Computed values

formula & case & method & remark & result \\
\hline
Si$_{0.5}$Ge$_{0.5}$(100) with Si–OH and Ge–H on every dimer, alternating between the two sides of the row & etch step (*GeH)(*Si)2Si(OH) + H2O(g) + H2O(g) → (*GeH)(*Si)Si(OH)2 + *SiH + H2O(g) (H2O breaking the Si-Si back bond, with a second H2O as the proton's relay), at the Si that starts bonded to O at 1.66, Si at 2.35, Si at 2.36 and Ge at 2.47 Å, whose 2.36 Å bond breaks, 1.22 nm² cell & r2SCAN+rVV10 & one random arrangement of the alloy & lower-bound value of the transition structure's imaginary frequency 246 cm^-1 \\
NH$_{2}$/H-terminated GaN(10-10) (one NH$_{2}$ per surface Ga, one H per surface N) & reaction NH2* + HCOOH → O2CH* + NH3 (surface group's replacement), 0.99 nm² cell & r2SCAN+rVV10 & the saddle covers only a later part of the step; so low a frequency is only rough & saddle-point imaginary-mode frequency (lower bound) 93 cm^-1 \\
noncrystalline SiO$_{2}$ surface with 4.1 OH per 100 Å² & etch step (*O)Si(OH)3 + H2O(g) + H2O(g) → *OH + H2O(g) + Si(OH)4(g) (H2O breaking the last Si-O back bond, with a second H2O as the proton's relay; once the site has reacted with 2 H2O), at the Si that starts bonded to O at 1.62, O at 1.63, O at 1.63 and O at 1.63 Å, whose 1.63 Å bond breaks, 1.45 nm² cell & r2SCAN+rVV10 & one patch of a glass that a learned potential made; one site of one small amorphous model; the saddle may be that of another motion; the surface is metastable, as it has a lower form; so low a frequency is only rough & lower-bound value of the transition structure's imaginary frequency 67 cm^-1 \\
Ge(100)-(2×1), with one H on each dimer atom & etch step (*Ge)Ge(OH)3 + H2O(g) → *GeH + Ge(OH)4(g) (H2O breaking the last Ge-Ge back bond; once the site has reacted with 2 H2O), 1.28 nm² cell & r2SCAN+rVV10 & so low a frequency is only rough & lower-bound value of the transition structure's imaginary frequency 57 cm^-1 \\